Calculated properties

Formula  Symmetry  Theory  ΔE_rxn for Mn(s) release (RPA) [eV per Mn atom]
Rh2MnPb  Fm-3m  the RPA on a reaction (on r²SCAN's orbitals)  0.98